formula & symmetry & system & theory & relative volume variation [%] \\
\hline
MgPb$_4$SSe$_4$ & I4/m, No. 87 & at 1.5 GPa & HSE06 & -2.729 \\
SrRhAg$_2$F$_8$ & I$\bar{4}$m2, No. 119 & at 2 GPa & r2SCAN & -2.103 \\
Sc$_2$C$_3$N$_6$ & R$\bar{3}$c, No. 167 & at 5 GPa & HSE06 & -6.347 \\
Yb$_2$O$_2$S (ytterbium oxysulfide) & P$\bar{3}$m1, No. 164 & at 3 GPa & HSE06 & -2.041 \\